Relaxed structures from a DFT study of the etch step CHF3(g) → CHF2 (on 2 Cu) + F (on 2 Cu) (CHF3 breaking its C-F bond) on bare Cu(110)

They can include metastable forms and reference structures, such as a clean host or a free molecule. Learned potentials proposed many of the starting structures, and made any amorphous part.

A slab (CCu72F3H), relaxed in r2SCAN+rVV10 with the first 24 atoms held:
77
Lattice="10.07 0 0 0 10.6809 0 0 0 25" pbc="T T F"
Cu 1.259 1.78 6
Cu 3.776 1.78 6
Cu 6.294 1.78 6
Cu 8.811 1.78 6
Cu 1.259 5.34 6
Cu 3.776 5.34 6
Cu 6.294 5.34 6
Cu 8.811 5.34 6
Cu 1.259 8.901 6
Cu 3.776 8.901 6
Cu 6.294 8.901 6
Cu 8.811 8.901 6
Cu 0 0 7.259
Cu 2.518 0 7.259
Cu 5.035 0 7.259
Cu 7.552 0 7.259
Cu 0 3.56 7.259
Cu 2.518 3.56 7.259
Cu 5.035 3.56 7.259
Cu 7.552 3.56 7.259
Cu 0 7.121 7.259
Cu 2.518 7.121 7.259
Cu 5.035 7.121 7.259
Cu 7.552 7.121 7.259
Cu 1.259 1.781 8.523
Cu 3.777 1.781 8.521
Cu 6.294 1.781 8.52
Cu 8.812 1.781 8.521
Cu 1.259 5.341 8.523
Cu 3.777 5.34 8.522
Cu 6.294 5.34 8.522
Cu 8.811 5.34 8.522
Cu 1.259 8.9 8.521
Cu 3.776 8.9 8.521
Cu 6.294 8.9 8.522
Cu 8.812 8.9 8.521
Cu 5.035 -0.001 9.764
Cu 7.553 -0.001 9.764
Cu 0.001 3.562 9.766
Cu 2.518 3.562 9.766
Cu 5.035 3.561 9.772
Cu 7.553 3.561 9.771
Cu 0 7.121 9.767
Cu 2.518 7.121 9.767
Cu 5.036 7.121 9.764
Cu 7.553 7.121 9.763
Cu 0.001 10.679 9.765
Cu 2.518 10.679 9.765
Cu 1.26 1.776 11.08
Cu 3.774 1.776 11.078
Cu 6.294 1.778 11.076
Cu 8.815 1.776 11.077
Cu 1.259 5.345 11.084
Cu 3.777 5.343 11.084
Cu 6.294 5.339 11.088
Cu 8.812 5.343 11.084
Cu 1.259 8.9 11.082
Cu 3.777 8.902 11.081
Cu 6.295 8.905 11.081
Cu 8.812 8.902 11.081
Cu 5.036 0.002 12.218
Cu 7.554 0.003 12.218
Cu 5.026 3.55 12.217
Cu 7.563 3.549 12.216
Cu 0.007 3.558 12.213
Cu 2.512 3.558 12.213
Cu 2.52 7.123 12.221
Cu 5.038 7.126 12.214
Cu 7.551 7.126 12.214
Cu 10.069 7.123 12.221
Cu 0.001 10.68 12.219
Cu 2.518 10.679 12.219
H 6.32 5.61 14.515
F 5.22 3.973 14.894
F 7.393 3.952 14.882
C 6.315 4.716 15.146
F 6.326 5.02 16.441
